DFT results

HSE06 on r2SCAN geometries run on amorphous In-Ga-Zn oxide (In:Ga:Zn = 1:2:1), O atom (bonded to 1 In, 1 Ga and 1 Zn; 3.33 Å from the defect) at an O vacancy (charge 0; the missing O was bonded to 1 In, 2 Ga and 1 Zn; nearest metals Ga at 1.6 Å, In at 1.7 Å, Ga at 2.1 Å, Zn at 2.5 Å and Zn at 3.6 Å) (remark: such values missed their lab check; a learned potential made the glass) finished: quadrupole coupling C_Q of ¹⁷O = 4.83 MHz
PBEsol ΔSCF on r2SCAN+rVV10 geometries run on pristine (001) facet of m-HfO2, surface Hf atom (bonded to 4 O and 2 H; 0.9 Å below the adsorbate-free surface's top heavy atom) beside reacted SiH4 (split into SiH3 (on Hf and O) and H (on Hf)), adsorbate coverage of 0.95 per nm² (remark: its lab check passed, but had no case like this; the surface is metastable, as it has a lower form; other products may be lower; less sure for a transition metal in a compound) finished: core-level Hf 4f7/2 binding-energy shift (relative to the substrate's own line) = -0.10 eV
optB88-vdW//rev-vdW-DF2 run on Ta((CH3)3CN)(N(CH3)2)3(NH3) adsorbed on N-terminated ε-TaN(10-11) (remark: the same calculation in rev-vdW-DF2 missed its lab check) finished: formation energy (against Ta(s), CH4(g), NH3(g) and H2(g)) = 2.95 eV
transition-state theory on r2SCAN+rVV10 run on bare Cu(111), reaction HfCp(NMe2)3 → C11H22HfN3* + H* (by C-H scission; HfCp(NMe2)3 = (cyclopentadienyl)tris(dimethylamido)hafnium) at a full inhibitor layer of pivalic acid (bound by tBuCOOH → C5H9O2* + ½ H2; 3.4 per nm²), 1.48 nm² cell, gas at 10 Pa (remark: not checked against measurements; an unconfirmed saddle; the inhibitors move aside, over an unknown barrier; with estimated vibrations) finished: Arrhenius activation energy of the reaction from the adsorbed state (250 °C) = 1.35 eV, log10 of the prefactor of the reaction from the adsorbed state in s⁻¹ (250 °C) = 12.7, log10 of the rate constant of the reaction from the adsorbed state in s⁻¹ (250 °C) = -0.3, log10 of the reaction probability per collision (250 °C) = -14.5
rev-vdW-DF2 on r2SCAN+rVV10 geometries run on a-Al2SiO5, reaction Si-O + NH3 → Si-NH2 + H-O of one molecule with one Si-O bond, at a representative 1.57 Å Si–O bond, attacked Si coordinated by 4 O, leaving O by 1 Si and 1 Al, Si–O–Al angle 162° (remark: barely checked against measurements; a learned potential made the glass; other bonds change too; probably about 0.2 eV too low, to judge by coupled cluster on molecules; the search is unsure in glasses with a metal; the attacked bond doesn't fully break) finished: transition-state energy (relative to the free gas and the empty glass) = 2.01 eV
r2SCAN run on NiSi (Pnma), Ru migration by the interstitial mechanism, axes b < a < c finished: Bader charge of Ru (at the transition state) = -1.62 e, magnetic moment of Ru (at the transition state) = 0.0 μB, relaxation volume (at the transition state) = 23.9 Å³, shortest Ru-Si distance (at the transition state) = 2.21 Å, shortest Ru-Ni distance (at the transition state) = 2.46 Å
LAK on r2SCAN geometries run on amorphous InGaZnO4, Zn atom (bonded to 5 O; to 6 O without the defect; 2.43 Å from the defect) at an O vacancy (charge +2; the missing O was bonded to 2 In, 1 Ga and 1 Zn; nearest metals In at 2.3 Å, Zn at 2.4 Å, In at 2.5 Å, Ga at 2.8 Å and Zn at 3.3 Å) (remark: such values missed their lab check; a learned potential made the glass) finished: quadrupole coupling C_Q of ⁶⁷Zn = 16.9 MHz
DD-r2SCAN run on 4H-SiC, Ag interstitial (Ag(i)), overall spin moment 1 μB when the defect charge is 0, 0 μB when it is -1, metastable arrangement when it is 0 (remark: one charge is never the lowest (negative U); such values missed their lab check) finished: relaxation energy (charge 0, from the geometry of charge -1) = 0.46 eV, Huang Rhys factor (charge 0, from the geometry of charge -1) = 7.6, effective phonon energy (charge 0, along the 0/-1 configuration coordinate) = 55 meV, relaxation energy (charge -1, from the geometry of charge 0) = 0.43 eV, Huang Rhys factor (charge -1, from the geometry of charge 0) = 6.8, effective phonon energy (charge -1, along the 0/-1 configuration coordinate) = 56 meV
LAK + Boltzmann transport run on Pd/Si-terminated Fe2P-type Pd2Si(0001) with one adsorbed C atom per cell, cut with its top layer 1.75 Å above the next (Pd/Si) layer, termination variant 1, 145 Å² surface cell (remark: the same calculation in r2SCAN missed its lab check on pure metals) finished: diffuseness 1 - p of electron scattering (share of drift momentum lost, 0 if specular) = 0.593, added resistivity times thickness per surface of a thick film = 28.53 μΩ cm nm, diffuse-scattering cross-section per defect = 77.6 Å², rise in resistivity times thickness over the clean surface's, scaled to one defect per nm² = 37.31 μΩ cm nm
r2SCAN + T-matrix and Boltzmann transport run on beta-Ga2O3, Cr dopant on a Ga site (CrGa), defect density 1e20 cm⁻³, oct. Ga site, charge state 0, 2S = 3 (remark: this method missed its lab check; leaves out scattering by the defect's spin or reorientation) finished: mean phonon-defect scattering rate from the mass change alone (1.5 THz) = 0.027 ns⁻¹, mean phonon-defect scattering rate from the mass change alone (2 THz) = 0.098 ns⁻¹, mean phonon-defect scattering rate from the mass change alone (3 THz) = 0.47 ns⁻¹, mean phonon-defect scattering rate from the mass change alone (4 THz) = 3.6 ns⁻¹, mean phonon-defect scattering rate from the mass change alone (6 THz) = 7.8 ns⁻¹
HSE06-D3(BJ)//r2SCAN+rVV10 run on α-cristobalite SiO2 cut along the (101) plane and hydroxylated to 4.9 Q³ Si–OH groups per nm², etch step (*O)Si(OH)3 + H2O(g) → *OH + Si(OH)4(g) (H2O breaking the last Si-O back bond; once the site has reacted with 2 H2O), cell area 1.63 nm² (remark: not checked against measurements) finished: adsorption energy before reaction (negative if bound) = -0.78 eV, reaction energy (from the separated reactants to the separated products) = 0.80 eV, reaction energy (from the separated reactants to the separated products, at the best site found) = 0.70 eV, reaction energy (from the separated reactants to the adsorbed products, before desorption) = -0.31 eV, desorption energy of the gaseous product = 1.11 eV
transition-state theory on optB88-vdW//r2SCAN+rVV10 (no better than guessing on published processes) run on uncovered TiC(100) compared with amorphous SiO2 having an OH density of 4.1 nm⁻², initial uptake of MoCl5 after the inhibitor (dimethylamino)trimethylsilane (100 Pa; a full layer wherever it stays), precursor pressure of 10 Pa (remark: r2SCAN+rVV10 missed its lab check on sticking probabilities; first steps on ideal surfaces, not a film's selectivity; one patch of a glass that a learned potential made; the slab has a lower form; this approach missed its lab check on selectivity) finished: log10 of the uptake rate on TiC(100) over that on SiO2 (250 °C) = 13.7
scalar-relativistic r2SCAN run on an isolated pair of neutral Fe and Tl atoms, lowest electronic state found, classical scattering by the repulsive part of the potential, by centre-of-mass energy (remark: not checked against measurements) finished: momentum-transfer cross section (at 100 eV) = 4.74 Å², momentum-transfer cross section (at 300 eV) = 2.96 Å², momentum-transfer cross section (at 1000 eV) = 1.64 Å², momentum-transfer cross section (at 3000 eV) = 0.910 Å²
RPBE ΔSCF on r2SCAN+rVV10 geometries run on bare W(110), surface W atom (bonded to 10 W, and to Cl of the adsorbate; level with the adsorbate-free surface's top heavy atom; one of 10 alike) beside the adsorbed product of the step MoCl3* → MoCl2* + Cl* (earlier: MoCl5 dissociates at its bond to Cl, then the fragment gives Cl to the face), coverage 0.88 per nm² (remark: its lab check passed, but had no case like this; one Cl had left the Mo atom beforehand, which the equation doesn't show; the product may have lower forms) finished: core-level W 4f7/2 binding energy (from the Fermi level, calibrated to one measured line) = 31.18 eV, core-level W 4f7/2 binding-energy shift (relative to the substrate's own line) = -0.21 eV
r2SCAN+rVV10//rev-vdW-DF2 run on the reaction SiCH3* → CH3* + Si* on Si-terminated CoSi2(111) precovered with 16.1 Si per nm², 1.12 nm² cell (remark: the same calculation in rev-vdW-DF2 missed its lab check on clean surfaces' barriers) finished: activation barrier from the adsorbed reactant = 2.06 eV, reverse activation barrier from the separately adsorbed products = 2.38 eV, energy of the transition state less that on the clean surface, both relative to the gas = 1.16 eV
RPBE run on PH3 adsorbed on Ru(0001) precovered with 1 ML H in fcc hollows, intact molecule, surface coverage 0.99 nm^-2 finished: shortest bond from adsorbate P to surface Ru = 2.32 Å